Simulation summary

Calculations on the (11-20) InAl2As3 surface [P3m1] (film thickness 4.1 Å) with PET-OMat-S (machine-learned potential) yield a surface energy of 0.5 J m⁻². Calculations on the (11-20) TaNbCN surface [R3m] (film thickness 9.4 Å) with SevenNet-l3i5 (machine-learned potential) yield a surface energy of 2.2 J m⁻². With MACE-MPA-0 (machine-learned potential), we obtain for a neutral In-on-Sc antisite (site 1 of 2) in YScInN3 [P3m1] (36-atom cell, from the pure elements) a formation energy E_f of 4.5 eV. With DFT-LDA, we obtain for the (010) TaW2Mo surface [Cmm2] (film thickness 4.5 Å) (remark: doubtful: it includes the strain energy of another functional's geometry) a surface energy of 3.3 J m⁻². With DFT (PBE), we obtain for a slab model of the (010) surface of ZrNi (roughly 15 Å in thickness, outermost Zr sites occupied by Ti) a vacuum work function of 4.0 eV. With DFT (PBE), we obtain for Ga3AlAs2PSb [Pm] a ρ of 4.571 g cm⁻³, an average nearest-neighbor distance of 2.466 angstrom, a unit-cell edge length a of 7.099 angstrom, a cell length b of 4.103 angstrom, a unit-cell parameter c of 13.65 angstrom and a lattice angle β of the conventional cell of 100.0 deg. With DFT (PBEsol), we obtain for the (001) fcc Cu surface (film thickness 10.9 Å) a density of states within about 0.2 eV of the Fermi energy of 0.305 states/eV per atom. Calculations on the (11-20) ordered In0.5Ga0.5Sb surface [P3m1] (film thickness 8.9 Å) with DFT (PBEsol) yield an ionization potential of 4.8 eV. Calculations on the (100) Ag2NiSn surface [P4/nmm] (film thickness 4.2 Å) with DFT (PBEsol) yield a density of states within about 0.2 eV of the Fermi energy of 0.578 states/eV per atom. Calculations on PtNiSi2 [P4mm] with DFT (PBEsol) yield an atomic volume of 13 Å³/atom. Calculations on indium substituting for germanium in ordered Ge0.5Si0.5O2 [Cmmm] (+1.6% biaxial strain in the (001) plane ({001} in the parent tetragonal cell), 1/4 doping) with DFT (PBE) yield a unit-cell edge length a of 6.224 angstrom, a cell length b of 6.301 angstrom, a unit-cell parameter c of 2.851 angstrom, an average distance from the dopant site to its 6 nearest neighbors of 2.077 angstrom and a volume change per atom of 2.670 %. Calculations on a neutral vacancy on the oxygen sublattice in Bi2O2Se [I4/mmm] (supercell size: 25 atoms) with PBE0@PBE yield a calculated width of the largest electronic gap close to E_F of 1.629 eV and a calculated energy gap between occupied and unoccupied states of 1.629 eV. With DFT (PBEsol), we obtain for Ge2BiSbS5 [Cm] an atomic volume of 23 Å³/atom. Calculations on a neutral vacancy on the silicon sublattice (next to 6 Co, 1 Pd and 6 Si) in Co3PdSi4 [R3] (supercell size: 32 atoms) with DFT (PBEsol) (remark: doubtful) yield a density of states within about 0.4 eV of the Fermi energy of 0.360 states/eV per atom. Calculations on the (110) ZrSnS4 surface [Imma] (film thickness 5.1 Å) with DFT (PBE) yield an electron affinity (EA) of 5.0 eV. Calculations on Si5C [I-4m2] with DFT (PBEsol) yield an atomic volume of 16 Å³/atom.